Calculated properties

According to PBEsol, γ''-Ni3Nb has an elastic tensor component C13 of 177.2 GPa, an elastic tensor component C33 of 339.6 GPa, an elastic tensor component C44 of 126.4 GPa, a Poisson's ratio from the Hill-averaged bulk and shear moduli of 0.313, an isotropic aggregate V_P of 6.246 km s⁻¹ and a transverse wave speed c_T in a polycrystalline solid of 3.259 km s⁻¹.
According to r2SCAN, CuAgIrRu (space group P3m1) has an elastic tensor component C13 of 113.5 GPa, an elastic tensor component C33 of 303.6 GPa, an elastic tensor component C44 of 45.76 GPa, a ħω_p (directional average) of 6.294 eV, a Drude ħω_p (ab-plane component) of 6.822 eV and a ħω_p,c of 5.074 eV.
According to PBEsol, TiSiC2 (space group R3m) has an elastic tensor component C13 of 102.4 GPa, an elastic tensor component C33 of 376.7 GPa, an elastic tensor component C44 of 26.93 GPa and a Poisson's ratio from the Hill-averaged bulk and shear moduli of 0.341.
According to PBEsol, InAlP2 (space group P3m1) has an elastic tensor component C13 of 40.66 GPa, an elastic tensor component C33 of 152.9 GPa, an elastic tensor component C44 of 30.14 GPa, a Poisson's ratio from the Hill-averaged bulk and shear moduli of 0.289, a Vickers hardness predicted by an empirical model of 5.589 GPa and an isotropic aggregate V_P of 5.803 km s⁻¹.
At the PBEsol level, TaRuCo2 (space group P4/mmm) shows an elastic tensor component C13 of 205.7 GPa, an elastic tensor component C33 of 409.1 GPa, an elastic tensor component C44 of 188.9 GPa, a Poisson's ratio from the Hill-averaged bulk and shear moduli of 0.288, an isotropic aggregate V_P of 5.947 km s⁻¹ and a transverse wave speed c_T in a polycrystalline solid of 3.244 km s⁻¹.
According to PBEsol, Sn2NiPd (space group P-3m1) has an elastic tensor component C13 of 96.80 GPa, an elastic tensor component C33 of 199.0 GPa, an elastic tensor component C44 of 75.77 GPa, a ħω_p (directional average) of 6.883 eV, a Drude ħω_p (ab-plane component) of 7.734 eV and a ħω_p,c of 4.742 eV.
At the PBE level, Zn2CdSe2Te (space group P3m1) shows an elastic tensor component C13 of 29.08 GPa, an elastic tensor component C33 of 89.55 GPa, an elastic tensor component C44 of 17.71 GPa, a Poisson's ratio from the Hill-averaged bulk and shear moduli of 0.311, an isotropic aggregate V_P of 3.751 km s⁻¹ and a transverse wave speed c_T in a polycrystalline solid of 1.966 km s⁻¹.
At the PBEsol level, AlTiN2 (space group P-4m2) shows an elastic tensor component C13 of 155.7 GPa, an elastic tensor component C33 of 288.6 GPa, an elastic tensor component C44 of 97.64 GPa, a Poisson's ratio from the Hill-averaged bulk and shear moduli of 0.317, an isotropic aggregate V_P of 9.064 km s⁻¹ and a transverse wave speed c_T in a polycrystalline solid of 4.689 km s⁻¹.